Simulation summary

At the r²SCAN level, Si in the Mo Σ17 (530)[001] symmetric tilt GB (bcc) (1 solute atom per 0.87 nm²) (remark: only its sign was checked against measurements) shows a Rice-Wang change in the work of separation per solute atom (negative if embrittling) (solute left where the cleavage finds it) of -0.90 eV and a change in the work of separation per area (solute left where the cleavage finds it) of -0.17 J/m².